Hf2Si (I4/mcm) by r2SCAN, at 300 K with vibrations → volume at 300 K with vibrations by r2SCAN 18.66 Å³ per atom